* cobalt monosilicide (No. 198), freestanding 2.41-nm-thick (100)-oriented thin film, 44 atomic layers, both faces Co/Si-terminated and cut 0.87 Å above the next Co/Si layer, 300 K, current along the more conductive in-plane <100> axis, by projection on atomic spheres: r2SCAN (remark: magnetic here, unlike the bulk, perhaps spuriously; functionals differ widely on its moments) surface-state fraction GSS/G of the ballistic conductance (states over 75% localised within 5 Å of the surface) 55 %
* theta-alumina, interstitial tungsten (W(i)) diffusion, path: the lowest for long-range travel along one line, charge +2: r2SCAN (remark: not checked against measurements) diffusion energy barrier 1.16 eV
* TiN(111) + 1 ML O (next-layer N sites) + 1/3 ML H (on O), Hf(NO3)4 adsorbed, 0.93 nm² cell: rev-vdW-DF2//r2SCAN+rVV10 (remark: not checked against measurements; includes a rearrangement of the surface) adsorption energy for molecular (undissociated) adsorption, negative if favorable -1.50 eV
* B-substituted wurtzite Al0.75Sc0.25N (8.33% cation-site substitution), (0001) film at +2% biaxial strain, one quasi-random Al32Sc12B4N48 cell, single domain: LDA (remark: not checked against measurements) e33 piezoelectric coefficient 3.24 C m⁻², e31 piezoelectric coefficient -0.58 C m⁻², e15 piezoelectric coefficient -0.14 C m⁻², clamped-film piezoelectric coefficient e31,f -2.85 C m⁻²
* tungsten (110) (clean starting surface, added fluorine coverage 10.6 nm⁻²), recoil ejection of F from the surface, kick along the outward normal to the F atom, which has 2 F-W bonds to the surface and is outermost, 0.85 nm² cell at 0 K: r2SCAN+rVV10 on r2SCAN geometries (remark: the same calculation in r2SCAN missed its lab check on differences between elements' cohesive energies) unrelaxed removal energy of neutral F (all atoms fixed) 5.40 eV
* amorphous HfO2 with 6.7 OH/nm², reaction O-H* + HfI4 → O-HfI3* + HI at a full inhibitor layer of trimethoxy(propyl)silane (bound by Si(nPr)(OMe)3 + H* → SiC5H13O2* + CH4O; 2.5 per nm²), less one molecule per cell,, 1.19 nm² cell, gas at 10 Pa: transition-state theory on optB88-vdW//r2SCAN+rVV10 (remark: not checked against measurements; from a constrained structure, not a true saddle; one patch of a glass that a learned potential made; the constraint may raise the top; the true top may be higher; with estimated vibrations) log10(r_net / s⁻¹) per site at 150 °C, competing reactions neglected 0.5, log10(r_net / s⁻¹) per site at 250 °C, competing reactions neglected 2.6, log10(r_net / s⁻¹) per site at 350 °C, competing reactions neglected 2.1
* CuAu-I GaAlAs2, W(Al) center, an ordered alloy, with the pure elements as reservoirs: r2SCAN with HSE06 band edges (remark: not checked against measurements) formation energy ΔEf with the Fermi level at the center of the bandgap 3.77 eV, equilibrium charge state for a mid-gap Fermi level 1 e
* Cl⁻ + YCl2(C2H4)⁺ ion-pair channel of gas-phase YCl3(C2H4) under electron impact: ωB97M-V//ωB97X-D3(BJ) (remark: not checked against measurements) thermochemical reaction threshold ΔE(0 K) 7.82 eV
* Ni_6 cluster adsorbed on Rh(111), lowest form found, unreacted with the surface: RPBE (remark: the same calculation in r2SCAN+rVV10 missed its lab check) energy released per atom when isolated adatoms aggregate into the cluster (positive if exothermic) 0.48 eV, dissociation energy for loss of one atom as an isolated adatom 0.74 eV, formation energy per atom relative to the bulk metal 0.46 eV, per-atom atomization energy of the supported cluster, to free atoms and the bare surface 3.68 eV, energy to split into supported clusters of 4 and 2 atoms 1.18 eV, energy to split into supported clusters of 3 and 3 atoms 1.07 eV
* the gas-phase reaction SeHEt → SeH2 + C2H4: ωB97M-V//PBE0-D3(BJ) (remark: not checked against measurements) ΔH‡ (298 K), one step 266.3 kJ/mol, one-step free-energy barrier, ΔG‡, at T = 298 K and p = 1 bar 268 kJ/mol, one-step free-energy barrier, ΔG‡, at T = 500 K and p = 1 bar 269 kJ/mol, one-step free-energy barrier, ΔG‡, at T = 700 K and p = 1 bar 270 kJ/mol
* a Ge dangling bond (backed by three Ge) with added H near the interface of nitrided GeO2 on Ge(001), 0.9 Å into the Ge from interface 2: HISS (remark: one site in one model; a lower structure may be missing; not checked against measurements) passivation energy E_pass vs. molecular H2 (EF = Ev + Eg/2 of Ge, exothermic if negative) -0.58 eV
* an adlayer of NO on Si-terminated Mo5Si3(110), 1.01 nm² cell: rev-vdW-DF2 (remark: not checked against measurements; the surface itself rearranges; at best metastable in rev-vdW-DF2) average binding energy per adsorbate at 11.9 per nm², with negative meaning bound -1.79 eV, average binding energy per adsorbate at 14.9 per nm², with negative meaning bound -1.53 eV